Calculated properties

crystal & space group & case & method & remark & result \\
\hline
SrPd2Si2 & I4/mmm & (100)-oriented surface, 8.5 Å film & r2SCAN meta-GGA & - & electronic density of states near the Fermi level (within about 0.2 eV) 0.594 states/eV per atom \\
TiCo2NiSi2 & Pmn21 & (100) surface, 5.4 Å film & r2SCAN meta-GGA & - & computed bandgap 0.00 eV \\
FeSeS & P2_1/c & - & DFT (PBEsol) & - & me* 1.42 mₑ \\
Ag7Cu3 & P4/mmm & - & PET-MAD-S 1.6 (machine-learned potential) & - & lowest ω_opt(Γ) (< 0 if imaginary) 38.06 1/cm \\
Fr2Ni3S4 & Fmmm & (110) surface, 7.6 Å film & r²SCAN+rVV10 & doubtful: it includes the strain energy of another functional's geometry & surface energy σ 0.88 J/m^2 \\
Cu8Al3 & C2/m & lead-on-aluminum substitution (next to 1 Al and 11 Cu), 11.1% Pb & DFT-LDA & - & electronic density of states near the Fermi level (within about 0.4 eV) 0.259 states/eV per atom \\
TaCu & P4/nmm & (101)-oriented surface, 10.4 Å film & HSE03 & - & computed bandgap 0.00 eV \\
Hf5CN4 & C2/m & (100)-oriented surface, 4.6 Å film & DFT (PBEsol) & - & surface energy σ 2.98 J/m^2 \\
RhAsP & P2_1/c & (001)-oriented surface, 11.0 Å film & SCAN+rVV10 & doubtful: it includes the strain energy of another functional's geometry & surface energy σ 1.48 J/m^2 \\
Cd2HgTe3 & Cc & (010)-oriented surface, 20.7 Å film & mBEEF & doubtful: it includes the strain energy of another functional's geometry & surface energy σ 0.17 J/m^2 \\
Sr2CaNbO6 & P2_1/c & neutral oxygen monovacancy (site 1 of 3), 40-atom cell & DFT (PBEsol) & - & electronic density of states near the Fermi level (within about 0.4 eV) 0.747 states/eV per atom \\
NdH2O2Cl & P21/m & - & PBEsol+SOC & doubtful & largest local spin magnetic moment μ_spin 2.783 μB; largest orbital moment magnitude on any atom 1.889 μB \\